DFT results

## monoclinic HfO$_{2}$ (P2$_{1}$/c, monoclinic), pair made of a substitutional nitrogen impurity at the oxygen site and a substitutional niobium impurity at the hafnium site (N$_\text{O}$–Nb$_\text{Hf}$), charge +1, spin 1/2, on the O site with 3 Hf at a mean 2.08 Å, about C1 symmetry, nucleus: Hf with 6 O at 2.02 to 2.25 Å and 1 N at 2.23 Å, 2.23 Å from the atom with the most spin
HSE06 hybrid DFT results
remark: hardly checked against measurements for such a metal; this charge is never the stable one; the isotropic part lacks core polarization
isotropic hyperfine coupling constant of ¹⁷⁷Hf: -15.4 MHz
¹⁷⁷Hf dipolar HFC A$_{dip}$ (A∥ = A$_{iso}$ + 2A_dip): -0.57 MHz